fluorinated α-Al2O3(0001), with 10.2 F per nm², reaction AlI* + F* + SiI4(g) → AlI2* + SiFI3(g) at a top Al atom (originally bonded to 3 F and 3 O), in a rebuilt form of the surface, 1.37 nm² cell; ωB97M-V//r²SCAN+rVV10 (remark: not checked against measurements; a state may be metastable; the starting site has a lower form; the surface has many rebuilt forms, and lower ones may exist); ligand uptake energy (negative = exothermic): -0.23 eV
SrF2(111) facet, reaction SrH* + F* + H2(g) → SrH2* + HF(g) at a top Sr atom (originally bonded to 7 F), 1.29 nm² cell; ωB97M-V//r²SCAN+rVV10 (remark: not checked against measurements); ligand uptake energy (negative = exothermic): 2.40 eV
fluorinated (111)-oriented slab of bixbyite Y2O3 with 3.1 × 10¹⁴ fluorine atoms per cm², reaction Y* + F* + Hhfac(g) → Y(hfac)* + HF(g) at a top Y atom (originally bonded to 3 O and 3 F), 1.94 nm² cell; rev-vdW-DF2//r²SCAN+rVV10 (remark: not checked against measurements; a state may be metastable); ligand uptake energy (negative = exothermic): 0.30 eV
chlorinated monoclinic HfO2(-111), with 9.2 Cl per nm², reaction Hf* + en(g) → Hf(en)* (en = ethylenediamine) at a top Hf atom (originally bonded to 4 O and 3 Cl), 1.31 nm² cell; RPBE//r²SCAN+rVV10 (remark: not checked against measurements; includes the strain of a crowded layer; may include a rearrangement of the surface); ligand uptake energy (negative = exothermic): -3.06 eV
fluorinated anatase TiO2(101) (10.3 F nm⁻²), reaction Ti* + F* + CH4(g) → Ti(CH3)* + HF(g) at a top Ti atom (originally bonded to 4 O and 2 F), 1.16 nm² cell; r²SCAN+rVV10 (remark: not checked against measurements; a state may be metastable); ligand uptake energy (negative = exothermic): 2.01 eV
clean (10-10)-oriented slab of wurtzite ZnO, reaction Zn(OiPr)* + iPrOH(g) → Zn(OiPr)2* + H* (on O) at a top Zn atom (originally bonded to 3 O), 1.34 nm² cell; ωB97M-V//r²SCAN+rVV10 (remark: not checked against measurements); ligand uptake energy (negative = exothermic): -1.71 eV
α-AlF3(01-12) at the pentacoordinated surface site, reaction Al* + F* + Ga(NMe2)3(g) → Al(NMe2)* + GaF(NMe2)2(g) at a top Al atom (originally bonded to 5 F), 1.92 nm² cell; rev-vdW-DF2//r²SCAN+rVV10 (remark: not checked against measurements; a state may be metastable); ligand uptake energy (negative = exothermic): 0.47 eV
Ru(0001) with an adatom, reaction Ru* + Hacac(g) → Ru(acac)* + 0.5 H2(g) at the added Ru atom (originally bonded to 3 Ru), 1.57 nm² cell; RPBE//r²SCAN+rVV10 (remark: not checked against measurements; its electronic state is in doubt); ligand uptake energy (negative = exothermic): -0.65 eV
β-ZrF4(100) with one added ZrF4 unit, reaction Zr* + F* + Hacac(g) → Zr(acac)* + HF(g) at the added Zr atom (originally bonded to 6 F), 1.54 nm² cell; rev-vdW-DF2//r²SCAN+rVV10 (remark: not checked against measurements); ligand uptake energy (negative = exothermic): -0.71 eV
bare β-Ga2O3(010), reaction GaCl3* + TMEDA(g) → GaCl3(TMEDA)* (TMEDA = tetramethylethylenediamine) at a top Ga atom (originally bonded to 3 O), 1.37 nm² cell; HSE06-D3(BJ)//r²SCAN+rVV10 (remark: not checked against measurements; a state may be metastable; the surface is metastable, as it has a lower form); ligand uptake energy (negative = exothermic): -0.82 eV
HfO2(-111) (monoclinic, fluorinated surface, 18.3 F/nm²), reaction HfBr2* + F* + SiBr4(g) → HfBr3* + SiFBr3(g) at a top Hf atom (originally bonded to already come out onto the surface, 6.3 Å from its site, and has 6 F), in a rebuilt form of the surface, 1.31 nm² cell; HSE06-D3(BJ)//r²SCAN+rVV10 (remark: not checked against measurements; the surface has many rebuilt forms, and lower ones may exist; the surface is metastable, as it has a lower form); ligand uptake energy (negative = exothermic): -0.28 eV
GaF3(01-12) at its fivefold site, reaction GaI* + F* + SiI4(g) → GaI2* + SiFI3(g) at a top Ga atom (originally bonded to 5 F), 2.01 nm² cell; HSE06-D3(BJ)//r²SCAN+rVV10 (remark: not checked against measurements; a state may be metastable); ligand uptake energy (negative = exothermic): -0.37 eV